When Bi2AuY (P4/mmm) is calculated with optB88-vdW, the electronic DOS in a window of about ±0.4 eV centered on the Fermi energy is 0.471 states/eV per atom. When W substituting for V in VRuGa (I4mm) (1 in 9) is calculated with SCAN+rVV10, the electronic DOS in a window of about ±0.4 eV centered on the Fermi energy is 0.557 states/eV per atom. We ran HLE17 on Cd substituting for In in Pt2InS3 (P-3m1) (16.7% Cd) and found that its electronic DOS in a window of about ±0.4 eV centered on the Fermi energy is 0.305 states/eV per atom. We ran mBEEF on GaNi4Y4 (C2/m) and found that its electronic DOS in a window of about ±0.4 eV centered on the Fermi energy is 0.805 states/eV per atom. We ran N12 on a neutral Al interstitial in Fe2CoAl4 (I4/mmm) (28-atom cell) (remark: doubtful: the average over energy may be far from the value at the Fermi level itself, and can even change the other way) and found that its electronic DOS in a window of about ±0.4 eV centered on the Fermi energy is 0.622 states/eV per atom. We ran WC on SnMoW (I4/mmm) and found that its electronic DOS in a window of about ±0.4 eV centered on the Fermi energy is 0.410 states/eV per atom. We ran DFT-PBEsol on ZnAgZr6 (Pm-3) and found that its electronic DOS in a window of about ±0.4 eV centered on the Fermi energy is 1.036 states/eV per atom. We ran rVV10 on Bi at the Nb position (Bi_Nb) in NbHf2S3Te3 (P3m1) (1-in-4 replacement) and found that its electronic DOS in a window of about ±0.4 eV centered on the Fermi energy is 0.382 states/eV per atom. We ran DFT (LDA) on a neutral Ga vacancy (5-fold site) in Sc3Cu6Ga5 (C2/m) (28-atom cell) and found that its electronic DOS in a window of about ±0.4 eV centered on the Fermi energy is 0.522 states/eV per atom. When W at the Hf position (W_Hf) (site 3 of 4) in ordered HfTa0.25Nb0.75N2 (Pm) (1-in-8 replacement) is calculated with r2SCAN+rVV10+SOC, the electronic DOS in a window of about ±0.4 eV centered on the Fermi energy is 0.251 states/eV per atom. We ran DFT-PBEsol on a neutral Zn-site vacancy (V_Zn) (site 3 of 7) in Zn13Au3 (Amm2) (supercell of 32 atoms) (remark: doubtful) and found that its electronic DOS in a window of about ±0.4 eV centered on the Fermi energy is 0.254 states/eV per atom. We ran BLYP on VHf2C3 (I4/mmm) and found that its electronic DOS in a window of about ±0.4 eV centered on the Fermi energy is 0.423 states/eV per atom.